Compound  Symmetry  System  Method  Remark  Result  experiment
CuAg₃Sb₄S₈  Pm  -  r²SCAN  -  hole effective mass mh* harmonically averaged over directions 1.469 mₑ; ΔH_mix relative to CuSbS₂ (Pnma) and AgSbS₂ (Pnma) 3.515 meV atom⁻¹  -
MgCd₂Se₃(10-10) surface  P-3m1  slab thickness = 6.8 Å  HSEsol  -  electron affinity (EA) 3.58 eV  -
AgCuHgGeSe4  I-4  -  HSE12  -  calculated largest spacing between adjacent energy levels near the Fermi level 0.679 eV; calculated energy gap between occupied and unoccupied states 0.679 eV  -
LaRuPdSi2  I-4m2  (100) surface, 12.3 Å film  GGA-PBEsol  -  electron work function 3.93 eV  -
Ta₄Cr₂C₃  P3m1  Nb atom occupying a Ta lattice site (site 4 of 4), site fraction 1/16  r²SCAN  -  average DOS within approximately ±0.4 eV of the Fermi level 0.414 states/eV per atom  -
MgIrP  P2₁/c  -  v2-sregTM  -  average DOS within approximately ±0.4 eV of the Fermi level 0.215 states/eV per atom  -
Z phase (NbCrN)  -  -  r²SCAN  -  average DOS within approximately ±0.4 eV of the Fermi level 0.366 states/eV per atom  -
monoclinic GaTe  C2/m  sheet, 1 layer  PBEsol+D3  -  ionization potential 5.04 eV  GaTe (C2/m): ionisation energy = 4.95 eV
Ag₂ZnAsS₄  I-4  -  PET-MAD-S 1.6 (machine-learned potential)  -  average volume per atom 22.2 Å³ per atom  -
Zr2ZnN  R-3m  (11-20) surface, 8.1 Å film  GGA-PBEsol  -  average DOS within approximately ±0.2 eV of the Fermi level 0.663 states/eV per atom  -
Sc₂NiAl₄Si₂(001) surface  I4/mmm  slab thickness = 9.3 Å  GGA-PBEsol  -  calculated energy band gap 0.00 eV  -
Co₂Al  I4/mcm  -  PBEsol+DMFT  -  calculated energy band gap 0.00 eV  -
Nb₂TiSe₆  C2/m  two-dimensional crystal, 1 ML  r²SCAN+D3(BJ)  -  average DOS within approximately ±0.2 eV of the Fermi level 0.586 states/eV per atom  -
L12 Ni3Fe  Pm-3m  Ge substituting for Ni, 1 in 24  optB86b-vdW  doubtful  net spin magnetization integrated over the cell 36.54 μ_B  -
t-HfO₂  -  -  B1WC  -  calculated largest spacing between adjacent energy levels near the Fermi level 6.067 eV; calculated energy gap between occupied and unoccupied states 6.067 eV  HfO2 (phase not stated): band gap = 5.8 eV (approximate)
Au₂Ag₇(10-10) surface  P-62m  slab thickness = 20.6 Å  GGA-PBEsol  -  average DOS within approximately ±0.2 eV of the Fermi level 0.261 states/eV per atom  -